Calculated properties

[r²SCAN] CaLa2IrO6 in Pc (remark: the magnetic order is undecided): net magnetic moment μ = 0.1 Bohr magnetons per atom
[r²SCAN] Tb3V in Pnma (remark: 4f moments left out): net magnetic moment μ = 0.0 Bohr magnetons per atom
[r²SCAN] NaMoRe2O6 in P1: net magnetic moment μ = 0.0 Bohr magnetons per atom
[r²SCAN] Al2MoO6 in P42/mnm: net magnetic moment μ = 0.0 Bohr magnetons per atom
[r²SCAN] ErHfZnSi2 in C2/m (remark: 4f moments left out): net magnetic moment μ = 0.0 Bohr magnetons per atom
[r2SCAN+rVV10] Zr2O4(CO2) in P-1: net magnetic moment μ = 0.0 Bohr magnetons per atom
[r²SCAN] ZnGaN2 in P3m1: net magnetic moment μ = 0.0 Bohr magnetons per atom
[r2SCAN+rVV10] alpha-MoO3 in Pnma: net magnetic moment μ = 0.0 Bohr magnetons per atom
[r2SCAN+U] CuCdO2 in P21/m: net magnetic moment μ = 0.0 Bohr magnetons per atom
[r²SCAN] Ca2C2Te in R-3m: net magnetic moment μ = 0.0 Bohr magnetons per atom
[r2SCAN+U] La2CuFeO6 in Pmn21: net magnetic moment μ = 0.0 Bohr magnetons per atom
[r2SCAN+U] Ti2O3 (titanium sesquioxide) in I41/amd: net magnetic moment μ = 0.0 Bohr magnetons per atom
[r²SCAN] Cr4AlC3 in P63/mmc: net magnetic moment μ = 0.0 Bohr magnetons per atom
[r2SCAN+U+rVV10] CrTiF8 in P-1: net magnetic moment μ = 0.0 Bohr magnetons per atom
[r²SCAN] MnPd2Zn3 in Pmmm: net magnetic moment μ = 0.6 Bohr magnetons per atom
[r²SCAN] Ce2MnSe4 in Pc: net magnetic moment μ = 0.0 Bohr magnetons per atom
[r2SCAN+U] NaCrTiO4 in Pnma (remark: the magnetic order is undecided): net magnetic moment μ = 0.4 Bohr magnetons per atom
[r²SCAN] CdTeS3 in P21/c: net magnetic moment μ = 0.0 Bohr magnetons per atom
[r²SCAN] CePtAl in Imm2 (remark: the magnetic order is undecided): net magnetic moment μ = 0.3 Bohr magnetons per atom
[r²SCAN] Sr2Mo2O5 in I4/mmm: net magnetic moment μ = 0.0 Bohr magnetons per atom
[r2SCAN+rVV10] Cu3ZnTe4 in I-42m: net magnetic moment μ = 0.0 Bohr magnetons per atom
[r2SCAN+rVV10] SiTe2 in P21/c: net magnetic moment μ = 0.0 Bohr magnetons per atom
[r2SCAN+U] La3Cu2InO9 in P-3c1: net magnetic moment μ = 0.0 Bohr magnetons per atom
[HSEsol] Cs3Au3Bi2 in R-3m: net magnetic moment μ = 0.0 Bohr magnetons per atom